Computed values

## delafossite CuInO<sub>2</sub> (R-3m, no. 166), molybdenum incorporated on the copper sublattice, 1/7 substitution
WC results
remark: doubtful: it includes the strain energy of another functional's geometry
substitutional energy: 2.30 eV

## tetragonal HfSe (I4<sub>1</sub>md, no. 109), bismuth incorporated on the hafnium sublattice, 1/18 substitution
r²SCAN results
substitutional energy: 4.24 eV

## V6PtGa (Pm-3), Sn substituting for Ga, 1 in 4
HSE06 results
substitutional energy: 0.80 eV

## tetragonal MgGeAs<sub>2</sub> (I-42d, no. 122), gold incorporated on the magnesium sublattice, 1/8 substitution
HSE06 results
remark: doubtful: it includes the strain energy of another functional's geometry
substitutional energy: 1.98 eV